With r²SCAN, we obtain for a (010)-oriented TiMn2Pt3 surface (space group Cmmm) (5.9 Å thin film) (remark: not the ground state; doubtful) a D(E) averaged from about 0.2 eV below to about 0.2 eV above EF of 0.693 states/eV per atom, a spin polarisation near the Fermi level of -41.30 % and a largest single-site spin moment (m_max) of 4.462 μB.